| crystal | case | method | remark | closest nonbonded contact between adsorbate C and surface Hf [Å] | largest C-C bond length change upon adsorption [Å] | largest change in C–H bond distance upon adsorption [Å] |
|---|---|---|---|---|---|---|
| C2H4 adsorbed on aminated monoclinic HfO2(001), with 3.8 bridging NH2 and 3.8 bridging OH per nm² | coverage 0.95 × 10¹⁴ cm⁻², molecular state | r²SCAN+rVV10 | the surface is metastable, as it has a lower form | 3.45 | 0.003 | 0.003 |